Formula & System & Functional & Remark & Result \\
\hline
amorphous 5:1:3 indium-gallium-zinc oxide & O atom (bonded to 4 In; to 3 In without the defect; 3.79 Å from the defect) at an O vacancy holding one H (charge -1; as H on metal; the missing O was bonded to 3 In and 1 Zn; nearest metals In at 1.7 Å, Zn at 2.1 Å, In at 2.5 Å, In at 2.6 Å and In at 3.4 Å) & DFT (r2SCAN) & such values missed their lab check; a learned potential made the glass; it may ionize in a larger cell; metals trap two of the electrons, and in HSE06 such forms are almost never as stable as charge +1 & oxygen-17 quadrupolar coupling C_Q 2.21 MHz; quadrupolar asymmetry parameter η_Q 0.80 \\
reduced-density amorphous InGaZnO4 (ρ = 5.24 g cm⁻³) & O atom (bonded to 1 Ga and 2 Zn; 3.65 Å from the defect) at interstitial H (charge -1; as a hydroxyl; nearest metals Ga at 2.4 Å, Zn at 2.5 Å, Zn at 2.5 Å, In at 2.6 Å and In at 3.1 Å) & DFT (r2SCAN) & such values missed their lab check; a learned potential made the glass; metals trap two of the electrons, and in HSE06 such forms are almost never as stable as charge +1; includes a lasting rearrangement of the glass & oxygen-17 quadrupolar coupling C_Q 5.13 MHz; quadrupolar asymmetry parameter η_Q 0.66 \\
amorphous In-Ga-Zn oxide (In:Ga:Zn = 1:1:2) & O atom (of a hydroxyl; neighbours Zn at 2.03 Å (which has 5 O), Zn at 2.07 Å (4 O), In at 2.48 Å (6 O); H at 0.970 Å; 0.97 Å from the defect) at interstitial H (charge -1; as a hydroxyl; nearest metals Zn at 2.4 Å, Zn at 2.5 Å, Zn at 2.6 Å, In at 2.8 Å and Zn at 3.1 Å) & HSE06 on r²SCAN geometries & such values missed their lab check; a learned potential made the glass; it may ionize in a larger cell; metals trap two of the electrons, and in HSE06 such forms are almost never as stable as charge +1 & oxygen-17 quadrupolar coupling C_Q -6.33 MHz; quadrupolar asymmetry parameter η_Q 0.39 \\
amorphous indium gallium oxide with an atomic In:Ga ratio of 1:1 & O atom (bonded to 2 In and 1 Ga; 3.98 Å from the defect) at interstitial H (charge +1; as a hydroxyl; nearest metals Ga at 2.5 Å, Ga at 2.6 Å, In at 2.7 Å, In at 3.0 Å and In at 3.0 Å) & DFT (r2SCAN) & such values missed their lab check; a learned potential made the glass & oxygen-17 quadrupolar coupling C_Q 4.71 MHz; quadrupolar asymmetry parameter η_Q 0.41 \\
amorphous indium zinc oxide with an atomic In:Zn ratio of 5:1 & O atom (bonded to 3 In and 1 Zn; to 2 In and 2 Zn without the defect; 2.89 Å from the defect) at an O vacancy holding two H (charge +2; as one H on metal and a hydroxyl; the missing O was bonded to 4 In and 1 Zn; nearest metals Zn at 2.0 Å, In at 2.3 Å, In at 2.6 Å, In at 2.7 Å and In at 2.8 Å) & HSE06 on r²SCAN geometries & such values missed their lab check; a learned potential made the glass & oxygen-17 quadrupolar coupling C_Q -2.65 MHz \\
amorphous indium zinc oxide with an atomic In:Zn ratio of 1:5 & O atom (bonded to 1 In and 3 Zn; 4.00 Å from the defect) at an O vacancy (charge +2; the missing O was bonded to 2 In and 2 Zn; nearest metals In at 1.8 Å, Zn at 2.2 Å, Zn at 2.5 Å, In at 2.9 Å and Zn at 3.2 Å) & LAK on r²SCAN geometries & such values missed their lab check; a learned potential made the glass & oxygen-17 quadrupolar coupling C_Q 1.24 MHz \\
amorphous 1:3:2 indium-gallium-zinc oxide & O atom (bonded to 2 Ga and 1 Zn; 3.15 Å from the defect) at an O vacancy (charge +2; the missing O was bonded to 2 In and 1 Zn; nearest metals In at 2.2 Å, In at 2.5 Å, Zn at 2.7 Å, Ga at 3.4 Å and Ga at 3.5 Å) & DFT (r2SCAN) & such values missed their lab check; a learned potential made the glass; includes a lasting rearrangement of the glass & oxygen-17 quadrupolar coupling C_Q -4.90 MHz; quadrupolar asymmetry parameter η_Q 0.87 \\
amorphous 1:3:6 indium-gallium-zinc oxide & O atom (of a hydroxyl; neighbours Zn at 1.95 Å (which has 4 O), Zn at 2.00 Å (4 O), Zn at 2.33 Å (5 O); H at 0.976 Å; 0.98 Å from the defect) at interstitial H (charge -1; as a hydroxyl; nearest metals Zn at 2.3 Å, Zn at 2.4 Å, Ga at 2.4 Å, Zn at 2.7 Å and Zn at 2.9 Å) & HSE06 on r²SCAN geometries & such values missed their lab check; a learned potential made the glass; metals trap two of the electrons, and in HSE06 such forms are almost never as stable as charge +1 & oxygen-17 quadrupolar coupling C_Q -5.39 MHz; quadrupolar asymmetry parameter η_Q 0.22 \\
amorphous indium gallium oxide with an atomic In:Ga ratio of 1:2 & O atom (bonded to 2 In and 2 Ga at 1.94 to 2.21 Å), defect-free, quenched sample 1 & r²SCAN with semicore states & such values missed their lab check; a learned potential made the glass & oxygen-17 quadrupolar coupling C_Q 1.81 MHz \\
amorphous 4:2:3 indium-gallium-zinc oxide & O atom (bonded to 1 Ga and 2 Zn at 1.83 to 1.92 Å), defect-free, quenched sample 6 & DFT (r2SCAN) & such values missed their lab check; a learned potential made the glass & oxygen-17 quadrupolar coupling C_Q 3.58 MHz; quadrupolar asymmetry parameter η_Q 0.38 \\
amorphous 2:1:1 indium-gallium-zinc oxide & O atom (bonded to 2 In, 1 Ga and 1 Zn at 1.86 to 2.46 Å), defect-free, quenched sample 7 & r²SCAN with semicore states & such values missed their lab check; a learned potential made the glass & oxygen-17 quadrupolar coupling C_Q -4.56 MHz \\
amorphous 1:4:1 indium-gallium-zinc oxide & O atom (bonded to 3 Ga; 2.73 Å from the defect) at interstitial H (charge -1; as H on metal; nearest metals Ga at 1.6 Å, Ga at 1.7 Å, Ga at 2.9 Å, Ga at 3.1 Å and Ga at 3.2 Å) & DFT (r2SCAN) & such values missed their lab check; a learned potential made the glass; usually not the lowest form at this charge & oxygen-17 quadrupolar coupling C_Q 4.51 MHz; quadrupolar asymmetry parameter η_Q 0.76 \\
amorphous 1:1:4 indium-gallium-zinc oxide & O atom (bonded to 4 Zn; 2.86 Å from the defect) at an O vacancy holding one H (charge -1; as H on metal; the missing O was bonded to 1 In, 1 Ga and 2 Zn; nearest metals Zn at 1.6 Å, In at 1.6 Å, Zn at 2.1 Å, Zn at 2.4 Å and Ga at 2.9 Å) & LAK on r²SCAN geometries & such values missed their lab check; a learned potential made the glass; it may ionize in a larger cell; metals trap two of the electrons, and in HSE06 such forms are almost never as stable as charge +1 & oxygen-17 quadrupolar coupling C_Q -2.41 MHz \\
amorphous 5:1:6 indium-gallium-zinc oxide & O atom (bonded to 4 Zn; 3.18 Å from the defect) at an O vacancy (charge 0; the missing O was bonded to 2 In and 2 Zn; nearest metals Zn at 1.7 Å, In at 1.8 Å, In at 2.0 Å, Zn at 2.4 Å and Zn at 3.1 Å) & DFT (r2SCAN) & such values missed their lab check; a learned potential made the glass & oxygen-17 quadrupolar coupling C_Q -2.09 MHz; quadrupolar asymmetry parameter η_Q 0.17 \\
amorphous gallium zinc oxide with an atomic Ga:Zn ratio of 1:2 & O atom (bonded to 4 Zn; 3.27 Å from the defect) at an O vacancy (charge 0; the missing O was bonded to 2 Ga and 1 Zn; nearest metals Ga at 1.5 Å, Ga at 1.6 Å, Zn at 2.0 Å, Zn at 2.7 Å and Zn at 3.6 Å) & LAK on r²SCAN geometries & such values missed their lab check; a learned potential made the glass & oxygen-17 quadrupolar coupling C_Q 3.67 MHz \\
amorphous Ga-Zn oxide (Ga:Zn = 1:1) & O atom (bonded to 1 Ga and 2 Zn at 1.85 to 1.97 Å), defect-free, quenched sample 2 & DFT (r2SCAN) & such values missed their lab check; a learned potential made the glass & oxygen-17 quadrupolar coupling C_Q 5.79 MHz; quadrupolar asymmetry parameter η_Q 0.83 \\